When monoclinic Zn$_{2}$F$_{3}$I (space group Cm) is calculated with HSE06+D3 (remark: without LO-TO splitting), the highest Γ-point phonon frequency is 482 cm-1.